SO2 (Aea2, orthorhombic), at 2 GPa by evGW@r2SCAN -> calculated Eg 7.07 eV